* α-iron trifluoride: r²SCAN+rVV10 formation energy -2.64 eV atom⁻¹; vs measured: formation enthalpy -1042 kJ/mol, or -2.7 eV/atom (trigonal)
* ordered Sn0.8Ge0.2Te0.8Se0.2 (R3m): r2SCAN mass per unit volume 6.11 g/cm³, energy relative to competing phases 31 meV atom⁻¹, cohesive energy 3.09 eV atom⁻¹
* Ni4BeZn3 (P4/mmm), (001) surface, no spin: r2SCAN surface energy γ 2.10 J/m2
* B1 Sb3 Ti5 (P63/mcm): r2SCAN mass per unit volume 6.76 g/cm³, energy relative to competing phases 2 meV atom⁻¹, cohesive energy 4.81 eV atom⁻¹, density of states at the Fermi level 0.37 per eV per atom
* In1 Lu1 O3 (Ibca), temperature: 300: r2SCAN r2SCAN BTE lattice thermal conductivity along c at room temperature 9.74 W m-1 K-1
* Sc5 Si2 Te2 (Cmce): r2SCAN mass per unit volume 4.61 g/cm³, energy relative to competing phases 1 meV atom⁻¹, cohesive energy 4.84 eV atom⁻¹, density of states at the Fermi level 0.61 per eV per atom
* cubic CuIr2S4: r²SCAN+rVV10 mass per unit volume 8.09 g/cm³, energy relative to competing phases -15 meV atom⁻¹, cohesive energy 5.01 eV atom⁻¹, density of states at the Fermi level 0.54 per eV per atom; vs measured: density 7.84 g/cm³ (cuproiridisite)
* C3 Nb2 Sc1 (P-3m1), spin-orbit: if heavy: r2SCAN lowest principal value of ρe-ph at room temperature from r2SCAN with any correction for spin-orbit interaction 29.57 uOhm cm, r2SCAN electrical resistivity anisotropy ratio (max/min, including any SOC correction) 1.36, ρph(77 K) from Ziman's resistivity formula 3.53 uOhm cm, d ln ρe-ph/dT at room temperature (r2SCAN, SOC-corrected where applicable) 0.441 % per K, Drude relaxation time at room temperature (r2SCAN, with any spin-orbit correction) 6.2 fs, Drude plasma frequency from r2SCAN, SOC-corrected where applicable 4.70 eV